Simulation summary

Task: estimate the HISS result for interstitial H near the interface of monoclinic HfO2(001) on amorphous SiO2 (4.7 Å into the monoclinic HfO2 from interface 1, bonded to 1 O at charge +1, bonded to 3 Hf at charge -1) (remark: one site in one model; a metastable level in HSE06; the H stays a proton, with its electrons on the stack's own atoms; the same calculation in HSE06 missed its lab check).
Answer: E(+1/0) − Ev, m-HfO2 6.08 eV and E(0/-1) − Ev, m-HfO2 3.31 eV

Q: What does RPBE give for Ni_Al in AlCu (C2/m, #12) (4i Wyckoff site of Al, closest atom Cu at a distance of 2.50 Å, unit cell with β = 125°) (remark: not checked against measurements)?
A: The E_f − E_f,min for Ni sites, Cu-rich limit bounded by zero native defect formation energy is 1.44 eV, the E_f − E_f,min for Ni sites, Al-rich limit bounded by zero native defect formation energy is 2.23 eV and the formation energy relative to the most stable Ni site, at the midpoint of the chemical potential range is 1.84 eV.

Task: estimate the RPBE result for C at the Ru/TiN coincidence phase boundary, (0001) plane of Ru against the Ti-terminated (111) plane of TiN (area per solute 1.01 nm², supercell with 16:13 surface cells, rotation angle 13.9°, in-plane strains in TiN of 0.3% and 0.3%) (remark: the same calculation in r2SCAN missed its lab check; an idealized interface, with no sites tried inside the TiN; the conductor would break within itself first).
Answer: solute-induced change in the work of separation per solute atom in the Rice-Wang model, solute on the TiN side after fracture (negative = embrittling) 0.27 eV

Q: What does optB88-vdW//rev-vdW-DF2 give for the reaction CH3NHCH2* → CH3NHCH* + H* on Al/Co-terminated CoAl(110) (remark: not checked against measurements)?
A: The reaction energy with each species adsorbed separately is -0.28 eV.

Task: estimate the DFT-r2SCAN result for a Ga atom (neighbours O at 1.84, 1.87 and 1.94 Å; H at 1.61 Å; nearest metal Ga at 2.96 Å; 1.61 Å from the defect) at an O vacancy holding one H (charge +1; as H on metal; the missing O was bonded to 1 In and 2 Ga; nearest metals Ga at 1.7 Å, In at 2.0 Å, Ga at 2.8 Å, Ga at 2.9 Å and Ga at 3.3 Å) in amorphous In-Ga-Zn oxide (In:Ga:Zn = 2:3:1) (remark: such values missed their lab check; a learned potential made the glass; the sign means little, as η is near 1).
Answer: ⁷¹Ga quadrupole coupling constant (C_Q) -14.6 MHz and asymmetry parameter η of the electric field gradient tensor 0.98

Task: estimate the DFT (LDA) result for a (100) superlattice of rutile TiO2 and SnO2 (2 and 2 cation planes in turn, stress-free, space group Pc, the ideal rutile cell's axes, single domain at 0 K and fixed strain) (remark: the same calculation in r2SCAN+rVV10 missed its lab check; the cell is polar, so this may be a frozen ferroelectric's response; undoped rutile TiO2 comes out much too soft).
Answer: static relative permittivity εr (lowest principal value) 21.2, middle eigenvalue of the static dielectric tensor 32.1 and max. principal static k-value 59.0

Q: What does RPBE//rev-vdW-DF2 give for the NiSi(010) surface step SiF2I(ad) → SiF2(ad) + I(ad) (Ni/Si-terminated, cell edges b < a < c) (remark: not checked against measurements)?
A: The reaction energy with each species adsorbed separately is -0.51 eV.

Q: What does PBE0-D3(BJ) on r2SCAN+rVV10 geometries give for the reaction Si-CH3 + NH3 → Si-NH2 + CH4 of one molecule with one Si-CH3 bond in amorphous carbon-doped silicon oxide (SiCOH) with a methyl/Si molar ratio of unity (represented by Si22C22O33H66) (mean of representative bonds, n = 2) (remark: barely checked against measurements; the glass is a bond-switching model; probably about 0.2 eV too low, to judge by coupled cluster on molecules; the molecule may have easier ways to react; at some sites it includes the molecule's move from another atom, where it may react more easily)?
A: The activation barrier ΔE‡ referenced to the molecule's most stable precursor state at the bond is 2.11 eV.

Q: What does RPBE on rescaled PBEsol geometries give for the (40-41) surface of ruthenium metal (Ru) (P63/mmc, #194) (miscut from (10-10), no reconstruction, short first interlayer spacing on the terrace, lowest-energy step-edge termination (PBEsol), minimum coordination number 8 at Ru) (remark: not checked against measurements)?
A: The γ_surf is 2.8 J m-2.

Q: What does r2SCAN+rVV10 give for a freestanding (001)-oriented ZrO2 thin film 6 cation layers thick, cut from the ferroelectric orthorhombic Pca2_1 phase (polar axis: c, biaxial strain: -1.5%, adsorbates per 26 Å² cell: 1 OH⁻ (positive face) + 1 H⁺ (negative face)) (remark: not checked against measurements; sensitive to the arrangement of H; the k-mesh can miss a band edge)?
A: The electron affinity from the bulk CBM at the positive polar surface is 2.34 eV and the electron affinity χ of the negatively poled surface, referenced to the bulk conduction band minimum is 2.80 eV.

Task: estimate the a collision-limit estimate on ωB97M-V//PBE0-D3(BJ) with Lindemann falloff result for the gas-phase reaction Ru(CH3)Cp(CO)2 → Ru(CH3)Cp(CO) + CO (remark: not checked against measurements).
Answer: common logarithm of an upper bound to k in s⁻¹ at 300 °C, N2 bath gas at 100 Pa 1.1

Task: estimate the r2SCAN+rVV10 result for atomic O adsorbed on bare tetragonal SrTiO3(001), TiO2-ended (surface coverage 0.83 /nm²) (remark: the real surface's reconstruction is left out).
Answer: distortion energy of the surface on adsorption 0.66 eV, adsorbate-surface interaction energy E_int at the adsorbed geometry -3.27 eV, nonlocal dispersion contribution to the adsorption energy -0.09 eV, change in zero-point vibrational energy on adsorption 0.08 eV and top harmonic vibrational wavenumber of the adsorbate 915 cm-1